First-principles data

Compound, Case, Method, Remark, Thermodynamic charge-state transition energy (-1/-2) measured from the valence band top of amorphous InGaZnO4 [eV]
Zn replacing Si near the amorphous SiO2/amorphous InGaZnO4 interface (structural model 2), "4-coordinated site (all O) in amorphous SiO2, 1.6 Å away from interface 2", TASK, one site in one model; one charge is only metastable; includes a wider rearrangement of the stack; not converged with the cell's size; the same calculation in HSE06 missed its lab check, -0.12